## NiAl2 (P-3m1), zinc dopant on an aluminum site, 1 in 18
GGA-PBEsol results
electronic DOS in a window of about ±0.4 eV centered on the Fermi energy: 0.441 states/eV per atom

## Mg3Sn (P63/mmc), neutral Mg interstitial, 24-atom cell
GGA-PBEsol results
electronic DOS in a window of about ±0.4 eV centered on the Fermi energy: 0.367 states/eV per atom

## LaRu2Al2B (P4/mmm), cobalt dopant on a ruthenium site, 1 in 8
GGA-PBE results
electronic DOS in a window of about ±0.4 eV centered on the Fermi energy: 0.432 states/eV per atom

## NbWTeS3, sheet
DFT-LDA results
remark: doubtful
electronic DOS in a window of about ±0.4 eV centered on the Fermi energy: 0.502 states/eV per atom

## Nb3TiO8 (Cmmm)
r²SCAN results
electronic DOS in a window of about ±0.4 eV centered on the Fermi energy: 0.374 states/eV per atom

## YSc5N6 (P-3m1), neutral N vacancy (site 2 of 3), 36-atom cell
GGA-PBE results
electronic DOS in a window of about ±0.4 eV centered on the Fermi energy: 0.132 states/eV per atom

## WMo5 (P2/m), tantalum dopant on a tungsten site, 16.7% Ta
r²SCAN results
electronic DOS in a window of about ±0.4 eV centered on the Fermi energy: 0.552 states/eV per atom

## Ni8CO (P4/mmm), neutral B interstitial, 40-atom cell
r²SCAN results
remark: doubtful
electronic DOS in a window of about ±0.4 eV centered on the Fermi energy: 0.901 states/eV per atom
spin polarization near EF: -51.96 %

## CuZnS2 (P3m1), gold dopant on a copper site, under +2% of biaxial strain in the (0001) plane, 1 in 9
GGA-PBEsol results
electronic DOS in a window of about ±0.4 eV centered on the Fermi energy: 0.493 states/eV per atom

## Ba2Mn2Bi2O (P6_3/mmc), gallium dopant on a manganese site, 8.33% Ga
GGA-PBEsol results
remark: not the ground state
electronic DOS in a window of about ±0.4 eV centered on the Fermi energy: 0.382 states/eV per atom
spin polarization near EF: -34.25 %
M_tot per cell: 52.61 μB
maximum site-projected spin moment: 3.509 μB

## Pt4GeSi (C2/m)
vdW-DF-C09 results
electronic DOS in a window of about ±0.4 eV centered on the Fermi energy: 0.261 states/eV per atom

## CsMn2P2 (I4/mmm), arsenic dopant on a phosphorus site, 10% As
GGA-PBEsol results
electronic DOS in a window of about ±0.4 eV centered on the Fermi energy: 0.668 states/eV per atom
spin polarization near EF: -59.48 %
M_tot per cell: 17.77 μB
maximum site-projected spin moment: 1.818 μB

## Mo2Ta2CN3 (P3m1), neutral molybdenum-on-tantalum antisite defect (next to 6 N), 32-atom cell
GGA-PBE results
electronic DOS in a window of about ±0.4 eV centered on the Fermi energy: 0.319 states/eV per atom

## Hf4Ti2C3N3 (C2/m)
GGA-PBEsol results
electronic DOS in a window of about ±0.4 eV centered on the Fermi energy: 0.263 states/eV per atom

## Ge3Si2C (P3m1), gallium dopant on a silicon site (site 1 of 2), 1 in 8
GFN1-xTB (tight binding) results
electronic DOS in a window of about ±0.4 eV centered on the Fermi energy: 0.174 states/eV per atom

## Hf3NbC4 (R-3m)
DFT-LDA results
electronic DOS in a window of about ±0.4 eV centered on the Fermi energy: 0.234 states/eV per atom